## tetragonal RuRh2 (I4/mmm)
r2SCAN+rVV10 results
ΔEf: 0.0 eV per atom